Crystal  Symmetry  System  Method  Substitution energy [eV]
WTiSiC3  P3m1  Ge substituting for C (next to 1 Ti and 3 W), 1 in 12  PET-OMAD-S (machine-learned potential)  1.57